Crystal & Symmetry & Case & experiment & Theory & Remark & Result \\
\hline
Si1 V1 & Fm$\bar{3}$m & - & - & GGA-PBEsol & without LO-TO splitting & top zone-centre optical mode 414 cm-1 \\
Ga4 S3 Se1 & - & two-dimensional structure, uniaxially strained in-plane by -0.8%, normal to a shortest lattice vector & - & r2SCAN meta-GGA & doubtful & IP 6.4 eV \\
NaCrSe2 & R-3m & - & ordered moment = 2.36 μB (for Cr, powder neutron diffraction) & mBJ & - & largest atomic spin magnetic moment 2.854 μB \\
C1 In2 O1 & P4/mmm & - & - & MACE-MPA-0 (machine-learned potential) & - & bulk modulus 134 GPa \\